Simulation summary

compound & symmetry & case & measured & method & remark & result \\
\hline
Li$_3$Sb (lithium antimonide) & P6$_3$/mmc & magnesium incorporated on the lithium sublattice (9-fold site), 16.7% Mg doping & undoped Li3Sb (α, Na3As type, P63/mmc): band gap 1.0 eV (thermal gap, approximate) & DFT (LDA) & - & calculated widest gap near the Fermi level 0.213 eV; calculated gap between filled and empty levels 0.000 eV \\
PdNiGe(100) & P4/nmm & thickness t = 9.1 Å & - & DFT (PBE) & - & density of states within about 0.2 eV of the Fermi level 0.379 states/eV per atom \\
HfNb3N4 & P-6m2 & neutral O interstitial, 32-atom cell, from the pure elements & - & DFT (PBEsol) & - & defect formation energy 1.26 eV \\
TlInSe$_2$ (thallium indium diselenide) & I4/mcm & (101) surface plane, thickness t = 7.6 Å & - & DFT (LDA) & - & ionization potential 5.06 eV \\
Cs$_2$RbSn$_3$Br$_9$ & P$\bar{3}$m1 & - & - & HSE06@PBE & - & calculated band gap 1.03 eV \\
RuPdGe$_2$(010) & Pmn2$_1$ & thickness t = 17.4 Å & - & PW91 & doubtful: it includes the strain energy of another functional's geometry & surface energy 1.85 J/m² \\
Zr2N & P42/mnm & O substituting for N, 25% O & - & DFT (PBEsol) & - & density of states within about 0.4 eV of the Fermi level 0.499 states/eV per atom \\
In$_2$Ga$_2$AlP$_5$(11$\bar{2}$0) & R3m & thickness t = 7.9 Å & - & PET-OMAD-S (machine-learned potential) & - & surface energy 0.76 J/m² \\
polar orthorhombic zirconia & - & fluorine incorporated on the oxygen sublattice (3-fold site), on 1 of 16 sublattice sites & - & DFT (r2SCAN) & - & lattice constant a 5.285 Å; lattice constant b 5.086 Å; lattice constant c 5.131 Å; mean distance from the doped site to its 3 nearest neighbours 2.239 Å; change in volume per atom 0.850 % \\
Mg$_3$Tm & Pm$\bar{3}$m & - & - & DFT (PBEsol) & - & density of states within about 0.2 eV of the Fermi level 2.926 states/eV per atom; mean Fermi velocity 1.507 10⁵ m/s; spin polarisation near the Fermi level -74.04 %; largest spin moment on one atom 1.292 μB \\
PdSe$_2$ (palladium diselenide) & Pbca & neutral palladium-on-selenium antisite defect, supercell of 24 atoms & - & DFT (r2SCAN) & - & density of states within about 0.4 eV of the Fermi level 0.566 states/eV per atom \\
Li$_3$PS$_2$Se$_2$ & Fmm2 & - & - & DFT (PBE) & - & bulk modulus 31 GPa \\